Calculated properties

compound, case, method, total IAO charge on the outer water molecules [e]
Ga(SO3)(H2O)5⁺ (aq), "octahedral, singlet, ligand bound by 1 O; ligand, in any protonation state: sulfite", ωB97M-V/SMD//B3LYP-D4 with 12 explicit outer waters, 0.43
[SnF(OH)2]⁻(aq), "trigonal pyramidal, singlet", ωB97M-V/SMD//B3LYP-D4 with 12 explicit outer waters, -0.39
[AlF3(H2O)3] species in an aqueous medium, "octahedral, singlet", ωB97M-V/SMD//B3LYP-D4 with 12 explicit outer waters, 0.23
[Au(C2H3O2)(H2O)] species in an aqueous medium, "linear, singlet, ligand bound by 1 carboxyl O; ligand, in any protonation state: acetate", ωB97M-V/SMD//B3LYP-D4 with 12 explicit outer waters, 0.02